{"compound": "Ti1 V1 W2", "space_group": "Fm-3m", "method": "DFT-r2SCAN", "crystal density [g/cm^3]": 12.84, "ΔE vs. competing phases [meV per atom]": 111, "cohesive energy Ec [eV/atom]": 6.28, "DOS at EF [per eV per atom]": 1.14}
{"compound": "TiVC2", "space_group": "R-3m", "method": "DFT-r2SCAN", "crystal density [g/cm^3]": 5.39, "cohesive energy Ec [eV/atom]": 6.91, "DOS at EF [per eV per atom]": 0.40}
{"compound": "ordered In0.25Al0.75N", "space_group": "I-42m", "method": "r²SCAN+rVV10", "crystal density [g/cm^3]": 4.55, "ΔE vs. competing phases [meV per atom]": 52, "cohesive energy Ec [eV/atom]": 5.38}
{"compound": "Ba2 Mn3 O2 Sb2", "space_group": "I4/mmm", "method": "DFT-r2SCAN", "crystal density [g/cm^3]": 6.00, "ΔE vs. competing phases [meV per atom]": 8, "cohesive energy Ec [eV/atom]": 4.21, "DOS at EF [per eV per atom]": 0.16}
{"compound": "C6 Ga6 Lu4 Mo3 Nb5", "space_group": "Cm", "method": "DFT-PBEsol", "crystal density [g/cm^3]": 9.00, "ΔE vs. competing phases [meV per atom]": 66, "DOS at EF [per eV per atom]": 0.44}
{"compound": "ZrCuSn", "space_group": "P63mc", "method": "r²SCAN+rVV10", "crystal density [g/cm^3]": 8.16, "ΔE vs. competing phases [meV per atom]": 11, "cohesive energy Ec [eV/atom]": 4.98, "DOS at EF [per eV per atom]": 0.39}
{"compound": "B2 Fe1 Mn1", "space_group": "Pmc21", "method": "DFT-r2SCAN", "crystal density [g/cm^3]": 6.61, "ΔE vs. competing phases [meV per atom]": 18, "cohesive energy Ec [eV/atom]": 5.44, "DOS at EF [per eV per atom]": 0.47}
{"compound": "N1 V4", "space_group": "P3121", "method": "DFT-r2SCAN", "crystal density [g/cm^3]": 6.12, "ΔE vs. competing phases [meV per atom]": 86, "cohesive energy Ec [eV/atom]": 5.28, "DOS at EF [per eV per atom]": 0.60}